DFT results

crystal & space group & functional & atomic volume [Å³/atom] \\
\hline
C15 LuFe2 & Fd-3m & PBE0 & 17.2 \\